Computed values

At the DFT-r2SCAN level, Li3InAl4Te8 (P-4) shows a magnetization M of 0.00 μB/atom.

According to DFT-r2SCAN, Mg1 P1 Sr3 (Pm-3m) has a magnetization M of 0.00 μB/atom.

According to DFT-r2SCAN, Li2PbF4 (I422) has a magnetization M of 0.00 μB/atom.

According to DFT-r2SCAN, FeTiTe (F-43m) has a magnetization M of 0.00 μB/atom.

According to r2SCAN+rVV10, Lu2ScSe4 (Cmmm) has a magnetization M of 0.00 μB/atom.

According to r2SCAN+rVV10, AlOI (Pca21) has a magnetization M of 0.00 μB/atom.

At the r2SCAN+rVV10 level, Br1 Cl2 Ge1 K1 (Pna2_1) shows a magnetization M of 0.00 μB/atom.

At the DFT-r2SCAN level, Co3SnGe2 (P6/mmm) shows a magnetization M of 0.00 μB/atom.